{"formula": "GaAl₅PAs₅", "sg": "R3, No. 146", "case": "neutral aluminum on the arsenic site (AlAs) (site 2 of 3), 24-atom cell", "xc": "r2SCAN", "mean radial displacement of the defect's first coordination shell (positive outward) [Å]": 0.076, "maximum displacement of a host atom from its unrelaxed position [Å]": 0.167}
{"formula": "Li₂MgCoF₆", "sg": "R3, No. 146", "case": "neutral fluorine vacancy (VF) (site 1 of 2), 40-atom cell", "xc": "r2SCAN", "remark": "doubtful: the cell's symmetry or starting geometry may have kept it from a lower structure", "mean radial displacement of the defect's first coordination shell (positive outward) [Å]": 0.159, "maximum displacement of a host atom from its unrelaxed position [Å]": 0.311}
{"formula": "Pt₅Se₇Te₃", "sg": "P3m1, No. 156", "case": "neutral platinum vacancy (VPt) (site 1 of 5), 45-atom cell", "xc": "r2SCAN+D3(BJ)", "mean radial displacement of the defect's first coordination shell (positive outward) [Å]": 0.025, "maximum displacement of a host atom from its unrelaxed position [Å]": 0.171}
{"formula": "MgPt₂Pd₈", "sg": "P1̄, No. 2", "case": "neutral platinum vacancy (VPt), 33-atom cell", "xc": "r2SCAN", "mean radial displacement of the defect's first coordination shell (positive outward) [Å]": -0.042, "maximum displacement of a host atom from its unrelaxed position [Å]": 0.089}
{"formula": "Mg₂Pd₃Cu₃", "sg": "Pmmm, No. 47", "case": "neutral copper on the magnesium site (CuMg), 32-atom cell", "xc": "r2SCAN", "mean radial displacement of the defect's first coordination shell (positive outward) [Å]": -0.041, "maximum displacement of a host atom from its unrelaxed position [Å]": 0.083}
{"formula": "Be₁₂Nb", "sg": "I4/mmm, No. 139", "case": "neutral beryllium on the niobium site (BeNb), 52-atom cell", "xc": "r2SCAN", "mean radial displacement of the defect's first coordination shell (positive outward) [Å]": -0.005, "maximum displacement of a host atom from its unrelaxed position [Å]": 0.048}
{"formula": "SnGe₅", "sg": "Pmm2, No. 25", "case": "neutral germanium on the tin site (GeSn), 24-atom cell", "xc": "r2SCAN", "mean radial displacement of the defect's first coordination shell (positive outward) [Å]": -0.126, "maximum displacement of a host atom from its unrelaxed position [Å]": 0.133}
{"formula": "ScZrCoSi₂", "sg": "C2/m, No. 12", "case": "neutral cobalt on the zirconium site (CoZr), 30-atom cell", "xc": "r2SCAN", "mean radial displacement of the defect's first coordination shell (positive outward) [Å]": -0.020, "maximum displacement of a host atom from its unrelaxed position [Å]": 0.104}
{"formula": "Sc3InHf2N6", "sg": "Pm", "case": "neutral Hf vacancy (site 2 of 2), 24-atom cell", "xc": "r2SCAN", "mean radial displacement of the defect's first coordination shell (positive outward) [Å]": 0.166, "maximum displacement of a host atom from its unrelaxed position [Å]": 0.200}
{"formula": "AuSnBi", "sg": "F-43m", "case": "neutral Bi-on-Sn antisite, 24-atom cell", "xc": "r2SCAN", "mean radial displacement of the defect's first coordination shell (positive outward) [Å]": 0.067, "maximum displacement of a host atom from its unrelaxed position [Å]": 0.067}
{"formula": "Ti₃InO", "sg": "Cmcm, No. 63", "case": "neutral titanium vacancy (VTi) (14-fold site), 30-atom cell", "xc": "r2SCAN", "mean radial displacement of the defect's first coordination shell (positive outward) [Å]": 0.018, "maximum displacement of a host atom from its unrelaxed position [Å]": 0.129}
{"formula": "HgZnSeTe", "sg": "R3m, No. 160", "case": "neutral mercury vacancy (VHg) (next to 3 Se and 1 Te), 32-atom cell", "xc": "r2SCAN", "mean radial displacement of the defect's first coordination shell (positive outward) [Å]": -0.224, "maximum displacement of a host atom from its unrelaxed position [Å]": 0.256}